ordered Mg₀.₅Cd₀.₂₅Hg₀.₂₅Te (#156) by PET-OMAD-S (machine-learned potential) => volume 34 Å³/atom